First-principles data

Crystal; Space group; Case; Functional; Remark; Result
Cu4CdHgSn2Te8; Amm2, orthorhombic; external pressure of 2 GPa; PBEsol; -; volume per atom 28.5 A^3/atom
Y2Zr2BiSb; Cmmm, orthorhombic; -; optB88-vdW; doubtful: it includes the strain energy of another functional's geometry; formation enthalpy -0.71 eV atom⁻¹
Ni7Mg; Fm-3m, cubic; -; PBEsol; -; "density 8.290 g/cm³; average nearest-neighbor distance ⟨d_NN⟩ 2.488 Å; cell parameter a 7.038 Å; avg. NN distance at the Mg site (12 neighbors) 2.488 Å"
monoclinic ZrO2; -; uniaxial [001] strain of -4.5%, laterally clamped; rigid-ion Morse (force field); -; "strain energy 20.45 meV atom⁻¹; uniaxial stress σ (positive in tension) -13.15 GPa"
MgBeZn4Se6; P3m1; -; PBE0-1/3; -; calculated band gap 3.99 eV
cubic perovskite CsHgCl3; -; -; MACE-MPA-0 (machine-learned potential); without LO-TO splitting; maximum zone-center phonon frequency (no LO-TO splitting) 187 cm^-1
Si-III; -; uniaxial [110] strain of +3%; PBEsol; -; "strain energy 7.550 meV atom⁻¹; uniaxial stress σ (positive in tension) 4.373 GPa"
HgZnSe2; Cm, monoclinic; ordering with Cm symmetry, 54% of pairs unlike; PET-OMAD-S (machine-learned potential); -; volume per atom 25.4 A^3/atom
RuCo3Al4; P4/mmm; -; WC; -; mean density of states in a window of roughly ±0.2 eV centred on E_F 0.389 states/eV per atom
HfCrIr6; P4/mmm, tetragonal; -; PBEsol; -; lowest zone-center optical phonon frequency (negative if imaginary) 79.04 cm^-1
Hf2NbS3Te3; P3m1, trigonal; biaxial ε_∥ = -3%, (0001) plane; r2SCAN+D3(BJ); doubtful; strain energy 18.60 meV atom⁻¹
Sn3Si2; R3m, rhombohedral; uniaxial [11-20] strain of -0.8%; r2SCAN; -; mean ε_trans 0.225 %
IrCo8; I4/mmm; at 4 GPa; r2SCAN; -; "mean density of states in a window of roughly ±0.2 eV centred on E_F 0.787 states/eV per atom; spin polarization near E_F -68.04 %; maximum spin magnetic moment on a single atom 1.995 μ_B"
HAlSeO5; C2/c, monoclinic; constrained to the HAlSO5 lattice; PBEsol; -; calculated band gap 2.98 eV
InGa3Se4Te2; Cm; -; PET-OMAD-S+D3(BJ) (machine-learned potential); without LO-TO splitting; maximum zone-center phonon frequency (no LO-TO splitting) 275 cm^-1
anti-ThCr2Si2-type Gd2BiO2; -; +2% biaxial strain in (001), no Poisson relaxation; r2SCAN; -; "mean density of states in a window of roughly ±0.2 eV centred on E_F 0.133 states/eV per atom; spin polarization near E_F -3.22 %; maximum spin magnetic moment on a single atom 6.921 μ_B; strain energy 10.10 meV atom⁻¹; avg. in-plane stress (+ = tension) 3.714 GPa"